Within r2SCAN, orthorhombic FeB2 (No. 62) is found to have an electronic dielectric constant of 30.4, an ionic dielectric constant of 20.9, a refraction index of 5.51, a birefringence δ of 0.652, a sub-bandgap reflectance of 0.480 and an electronic contribution to the polarizability of 4.60 Å³ per formula unit.
AgBiOF2 (Cmcm) was studied in HSE06, where its electronic dielectric constant equals 3.87, its refraction index equals 1.97, its birefringence δ equals 0.167, its sub-bandgap reflectance equals 0.106 and its electronic contribution to the polarizability equals 9.01 Å³ per formula unit.
Within r2SCAN, zinc blende GaN (No. 216) is found to have an electronic dielectric constant of 5.50, an ionic dielectric constant of 4.44, a refraction index of 2.35, a birefringence δ of 0.000, a sub-bandgap reflectance of 0.162 and an electronic contribution to the polarizability of 3.26 Å³ per formula unit. In experiments on it, the electronic permittivity is 5.3 (zincblende, 300 K) and the refractive index is 2.3 (zinc blende, infrared).
Within r2SCAN+U and HSE06, monoclinic ZrVO4 (No. 14) (remark: has imaginary modes) is found to have an electronic dielectric constant of 5.79, a refraction index of 2.41, a birefringence δ of 0.074, a sub-bandgap reflectance of 0.171, an electronic contribution to the polarizability of 9.95 Å³ per formula unit and a maximum polar LO phonon wavenumber of 828 cm⁻¹.
Within HSE06, monoclinic SrSn(AsO4)2 (No. 12) is found to have an electronic dielectric constant of 2.95, a refraction index of 1.72, a birefringence δ of 0.032, a sub-bandgap reflectance of 0.070 and an electronic contribution to the polarizability of 16.1 Å³ per formula unit.
Within r2SCAN, TiRhBi (F-43m) is found to have an electronic dielectric constant of 19.9, an ionic dielectric constant of 9.13, a refraction index of 4.46, a birefringence δ of 0.000, a sub-bandgap reflectance of 0.401 and an electronic contribution to the polarizability of 12.5 Å³ per formula unit.
Within HSE06, monoclinic MgZnS2 (No. 8) is found to have an electronic dielectric constant of 4.37, a refraction index of 2.09, a birefringence δ of 0.037, a sub-bandgap reflectance of 0.124 and an electronic contribution to the polarizability of 10.7 Å³ per formula unit.
Within HSE06, orthorhombic CuFeO(PO4) (No. 62) is found to have an electronic dielectric constant of 3.93, a refraction index of 1.98, a birefringence δ of 0.098, a sub-bandgap reflectance of 0.108 and an electronic contribution to the polarizability of 10.2 Å³ per formula unit.
Within HSE06, Mg2VO3 (P-3m1) is found to have an electronic dielectric constant of 3.73, a refraction index of 1.93, a birefringence δ of 0.127, a sub-bandgap reflectance of 0.101 and an electronic contribution to the polarizability of 6.51 Å³ per formula unit.
rhombohedral Sn2P2S6 (No. 148) was studied in HSE06, where its electronic dielectric constant equals 7.08, its refraction index equals 2.66, its birefringence δ equals 0.782, its sub-bandgap reflectance equals 0.206 and its electronic contribution to the polarizability equals 38.4 Å³ per formula unit. Experiment gives Sn2P2S6 (Pc) a refractive index of 2.8 (single crystal, at 1313 nm).
perovskite DyGaO3 was studied in r2SCAN, where its electronic dielectric constant equals 4.21, its ionic dielectric constant equals 14.2, its refraction index equals 2.05, its birefringence δ equals 0.034, its sub-bandgap reflectance equals 0.119 and its electronic contribution to the polarizability equals 6.75 Å³ per formula unit.
Within r2SCAN, monoclinic KHTeOF4 (No. 4) is found to have an electronic dielectric constant of 2.24, an ionic dielectric constant of 3.81, a refraction index of 1.50, a birefringence δ of 0.062, a sub-bandgap reflectance of 0.040 and an electronic contribution to the polarizability of 8.63 Å³ per formula unit.